Simulation summary

hydroxylated m-ZrO2(-111) surface (4.5 bridging OH/nm²), MoCl5 adsorbed on a full inhibitor layer of ethanol (bound by EtOH + OH* → C2H5O* + H2O; 4.5 per nm²), less one molecule per cell,, in-plane cell area 1.33 nm²; optB88-vdW//r2SCAN+rVV10 (remark: not checked against measurements; includes a rearrangement of the surface); molecular ΔE_ads (negative for binding) -1.77 eV
TiN(111), with a full layer of NH in the places of the next N, tetrakis(ethylmethylamido)hafnium adsorbed, 1.47 nm² cell; r2SCAN+rVV10; closest-contact distance r_min from adsorbate H to surface H 2.02 Å; net QTAIM (Bader) charge of the adsorbed species 0.00 e
clean Cu(111) surface, H2O adsorbed on a full inhibitor layer of thiophene (bound by thiophene → C4H3S* + ½ H2; 4.7 per nm²), in-plane cell area 1.48 nm²; transition-state theory on optB88-vdW//r2SCAN+rVV10 (remark: r2SCAN+rVV10 missed its lab check on layers' densities and losses; includes a rearrangement of the surface; the reference surface relaxed to a lower form); log10 of the rate coefficient for molecular desorption in s⁻¹ at 150 °C 12.9
Ru(0001), with a quarter layer of O in hcp hollows (2×2), reaction Ru(tmm)(CO)3 → Ru(tmm)(CO)2* + CO* (Ru(tmm)(CO)3 = tricarbonyl(trimethylenemethane)ruthenium) at a full inhibitor layer of aniline (bound by aniline → C6H6N* + ½ H2; 4.0 per nm²), less one molecule per cell,, 1.76 nm² cell, gas at 10 Pa; transition-state theory on r2SCAN+rVV10 (remark: not checked against measurements; a higher saddle may lie on the way; from a constrained structure, not a true saddle; the product can fall back, so it assumes a further step that takes 1 s; the top may be a constrained point on the way into the layer; with estimated vibrations); log10 of net reaction events per site per second at 150 °C, disregarding competing reactions -1.9; log10 of net reaction events per site per second at 250 °C, disregarding competing reactions -4.6; log10 of net reaction events per site per second at 350 °C, disregarding competing reactions -6.4
a-SiO2 slab with 4.1 surface OH per nm², reaction [C6H5O3P]H* + MoO2Cl2 → [C6H5O3P]MoO2Cl* + HCl at a full inhibitor layer of phenylphosphonic acid (bound by PhPO3H2 + OH* → PC6H6O3* + H2O; 3.4 per nm²), surface cell area 1.45 nm², p = 10 Pa; transition-state theory on ωB97M-V//r2SCAN+rVV10 (remark: not checked against measurements; one patch of a glass that a learned potential made; the slab has a lower form; with estimated vibrations); log10 of net reaction events per site per second at 250 °C, disregarding competing reactions -1.5; log10 of net reaction events per site per second at 400 °C, disregarding competing reactions -1.4; log10 of net reaction events per site per second at 550 °C, disregarding competing reactions -1.2
a-HfO2 slab with 6.7 surface OH per nm², tetraisopropoxohafnium adsorbed on a full inhibitor layer of bis(dimethylamino)dimethylsilane (bound by SiMe2(NMe2)2 + H* → SiC4H12N* + C2H7N; 1.7 per nm²), in-plane cell area 1.19 nm²; HSE06-D3(BJ)//r2SCAN+rVV10 (remark: not checked against measurements; crowded by its periodic images; one patch of a glass that a learned potential made); molecular ΔE_ads (negative for binding) -1.15 eV
clean Mo(110) surface, reaction MoO2Cl2 → MoOCl2* + O* at a full inhibitor layer of pyridine (bound by pyridine → C5H4N* + ½ H2; 4.6 per nm²), in-plane cell area 1.54 nm²; r2SCAN+rVV10 (remark: other bonds change too; the inhibitors move aside, over an unknown barrier); shorter forming-or-breaking Mo-O distance at the TS 2.11 Å; TS Mo···O distance, longer reacting contact 2.99 Å
wurtzite CoO(0001) with 5.7 bridging OH per nm² (a model of native cobalt oxide), reaction O-H* + Mo(NtBu)2(NMe2)2 → O-Mo(NtBu)2(NMe2)* + HNMe2 (Mo(NtBu)2(NMe2)2 = bis(tert-butylimido)bis(dimethylamido)molybdenum), in-plane cell area 1.40 nm²; r2SCAN+rVV10; atoms-in-molecules (AIM) charge of the reacting O atom at the transition state -1.27 e; atoms-in-molecules (AIM) charge of the reacting H atom at the transition state 0.57 e; atoms-in-molecules (AIM) charge of the reacting Mo atom at the transition state 2.31 e; atoms-in-molecules (AIM) charge of the reacting N atom at the transition state -1.17 e
clean Pt(111) surface, reaction Hf(OiPr)4 → Hf(OiPr)3* + OiPr* (Hf(OiPr)4 = tetraisopropoxohafnium), surface cell area 1.67 nm², p = 10 Pa; transition-state theory on r2SCAN+rVV10 (remark: this method missed its lab check on sticking probabilities; its electronic state is in doubt; the product can fall back, so it assumes a further step that takes 1 s; the saddle may be that of another motion; with estimated vibrations); log10 of net reaction events per site per second at 150 °C, disregarding competing reactions -5.6; log10 of net reaction events per site per second at 250 °C, disregarding competing reactions -4.1; log10 of net reaction events per site per second at 350 °C, disregarding competing reactions -3.1; log10 of net reaction events per site per second at 450 °C, disregarding competing reactions -2.4
bare Ta(110), reaction MoF6 → MoF4* + F* + F* (in which further bonds part too), 1.23 nm² cell, gas at 10 Pa; transition-state theory on r2SCAN+rVV10 (remark: this method missed its lab check on sticking probabilities; a higher saddle may lie on the way; a lower path may exist; from a constrained structure, not a true saddle; its electronic state is in doubt; other bonds change too; the adsorbed molecule has a nearly broken bond; the path was followed in a higher electronic state; with estimated vibrations); log10 of net reaction events per site per second at 150 °C, disregarding competing reactions 4.2; log10 of net reaction events per site per second at 250 °C, disregarding competing reactions 4.2; log10 of net reaction events per site per second at 350 °C, disregarding competing reactions 4.2; log10 of net reaction events per site per second at 450 °C, disregarding competing reactions 4.1
H-terminated Si0.5Ge0.5(100)-(2×1) (one H per dimer atom), reaction Ge-H* + Hf(NEtMe)4 → Ge-Hf(NEtMe)3* + HNEtMe (Hf(NEtMe)4 = tetrakis(ethylmethylamido)hafnium), in-plane cell area 1.22 nm²; HSE06-D3(BJ)//r2SCAN+rVV10 (remark: not checked against measurements; one random arrangement of the alloy); reaction energy with the products still adsorbed, referenced to the separated reactants -1.31 eV; net reaction energy with reactants and products at infinite separation -0.73 eV; desorption energy of the gaseous by-product 0.58 eV
clean W(110) surface, (cyclopentadienyl)tris(dimethylamido)hafnium adsorbed on a full inhibitor layer of benzenethiol (bound by PhSH → C6H5S* + ½ H2; 2.0 per nm²), less one molecule per cell,, in-plane cell area 1.48 nm²; transition-state theory on r2SCAN+rVV10 (remark: not checked against measurements; with estimated vibrations); Arrhenius activation energy for molecular desorption (250 °C) 2.48 eV; log10 of the prefactor of molecular desorption in s⁻¹ at 250 °C 24.0; log10 of the rate coefficient for molecular desorption in s⁻¹ at 150 °C -5.5; log10 of the rate coefficient for molecular desorption in s⁻¹ at 250 °C 0.1; log10 of the rate coefficient for molecular desorption in s⁻¹ at 350 °C 4.0
Si(100)-(2×1), with one H on each dimer atom, carrying the product of Si-H* + MoCp2H2 → Si-MoH2(C5H5)* + CpH, reaction MoH2(C5H5)* + H2 → MoH3* + CpH, surface cell area 1.18 nm², p = 10 Pa; transition-state theory on HSE06-D3(BJ)//r2SCAN+rVV10 (remark: not checked against measurements; a barrierless path may exist; a higher saddle may lie on the way; the precursor's own reaction is doubtful; the product can fall back, so it assumes a further step that takes 1 s; the saddle covers only part of the step); log10 of net reaction events per site per second at 150 °C, disregarding competing reactions -15.4; log10 of net reaction events per site per second at 250 °C, disregarding competing reactions -13.0; log10 of net reaction events per site per second at 350 °C, disregarding competing reactions -12.6; log10 of net reaction events per site per second at 450 °C, disregarding competing reactions -12.4
Cu2O(100) with 5.6 bridging OH per nm² (a model of copper's native oxide), carrying the product of O-H* + MoO2(acac)2 → O-MoO2(acac)* + Hacac, H2 adsorbed, in-plane cell area 1.43 nm²; transition-state theory on optB88-vdW//r2SCAN+rVV10 (remark: not checked against measurements; the precursor's own reaction is doubtful); Arrhenius activation energy for molecular desorption (250 °C) 0.03 eV; log10 of the rate coefficient for molecular desorption in s⁻¹ at 150 °C 12.9; log10 of the rate coefficient for molecular desorption in s⁻¹ at 250 °C 12.9; log10 of the rate coefficient for molecular desorption in s⁻¹ at 350 °C 13.0; log10 of the rate coefficient for molecular desorption in s⁻¹ at 450 °C 13.0
β-Si3N4(0001) with 6.0 OH and 6.0 NH per nm², carrying the product of O-H* + Ru(PhEt)(Et-chd) → O-Ru(PhEt)(Et-chd·H)*, reaction Ru(PhEt)(Et-chd·H)* + H2 → RuH(PhEt)* + Et-chd·H2, in-plane cell area 1.50 nm²; optB88-vdW//r2SCAN+rVV10 (remark: not checked against measurements; the slab has a lower form); reaction energy with the products still adsorbed, referenced to the separated reactants 0.64 eV; net reaction energy with reactants and products at infinite separation 0.78 eV; desorption energy of the gaseous by-product 0.14 eV
uncovered cubic TaN(100) in a distorted form, reaction Si(nPr)(OMe)3 → C6H15O3Si* + H* (by C-H scission, on the surface's metal atoms; Si(nPr)(OMe)3 = trimethoxy(propyl)silane), surface cell area 1.54 nm², p = 10 Pa; transition-state theory on r2SCAN+rVV10 (remark: this method missed its lab check on sticking probabilities; a structure isn't fully relaxed; its electronic state is in doubt; the ideal slab's distortion is peculiar to this cell); Arrhenius activation energy of the reaction from the adsorbed state at 250 °C 1.07 eV; log10 of the pre-exponential factor for the reaction from the adsorbed state in s⁻¹ at 250 °C 11.7; log10 of the forward rate constant from the adsorbed state (s⁻¹) at 250 °C 1.4; log10 of the back-reaction rate constant in s⁻¹ at 250 °C -1.6; log10 of the reaction probability per impingement at T = 250 °C 0.0
amorphous RuO2 film on Ru(0001) bearing 3.8 OH/nm² (model of the native oxide on Ru), reaction Ru(EtCp)2 → C14H17Ru* + H* (by C-H scission; Ru(EtCp)2 = bis(ethylcyclopentadienyl)ruthenium) at a full inhibitor layer of butylphosphonic acid (bound by BuPO3H2 + OH* → PC4H10O3* + H2O; 3.8 per nm²), less one molecule per cell,, surface cell area 1.57 nm², p = 10 Pa; transition-state theory on rev-vdW-DF2//r2SCAN+rVV10 (remark: not checked against measurements; a higher saddle may lie on the way; an unconfirmed saddle; its electronic state is in doubt; one patch of a glass that a learned potential made; the reference layer relaxed to a lower form; with estimated vibrations); log10 of the forward rate constant from the adsorbed state (s⁻¹) at 250 °C -8.7
a-MoO3 with 4.1 OH/nm² (Mo native oxide model), tricarbonyl(trimethylenemethane)ruthenium adsorbed on a full inhibitor layer of butylphosphonic acid (bound by BuPO3H2 + OH* → PC4H10O3* + H2O; 3.4 per nm²), surface cell area 1.46 nm², p = 10 Pa; transition-state theory on rev-vdW-DF2//r2SCAN+rVV10 (remark: not checked against measurements; one patch of a glass that a learned potential made; with estimated vibrations); log10 θ_eq of the intact molecule at 250 °C, neglecting reactions -9.7
clean W(110) vs. methylated amorphous SiO2 as a proxy for SiOCH, with Si-CH3 and OH densities of 2.8 and 1.4 nm⁻², initial uptake of WF6 with no inhibitor, gas-phase precursor at a pressure of 10 Pa; transition-state theory on rev-vdW-DF2//r2SCAN+rVV10 (no better than guessing on published processes) (remark: this method missed its lab check on sticking probabilities; first steps on ideal surfaces, not a film's selectivity; one patch of a glass that a learned potential made; the slab may have a lower form; this approach missed its lab check on selectivity); log10 of the uptake rate ratio of W(110) to SiOCH at 250 °C 9.8; log10 of the uptake rate ratio of W(110) to SiOCH at 400 °C 8.6; log10 of the uptake rate ratio of W(110) to SiOCH at 550 °C 7.7
AlN(0001), with NH2 on three in four of the top Al atoms and NH3 on the rest, carrying the product of Ru(chd)(CO)3 → Ru(chd)(CO)2* + CO, reaction Ru(chd)(CO)2* + H2 → RuH(CO)2(chd·H)*, surface cell area 1.00 nm², p = 10 Pa; transition-state theory on r2SCAN+rVV10 (remark: not checked against measurements; the polar slab has an unscreened field; the product can fall back, so it assumes a further step that takes 1 s; the surface rearranged as it relaxed); log10 of net reaction events per site per second at 150 °C, disregarding competing reactions -3.2; log10 of net reaction events per site per second at 250 °C, disregarding competing reactions -4.7; log10 of net reaction events per site per second at 350 °C, disregarding competing reactions -5.7; log10 of net reaction events per site per second at 450 °C, disregarding competing reactions -6.4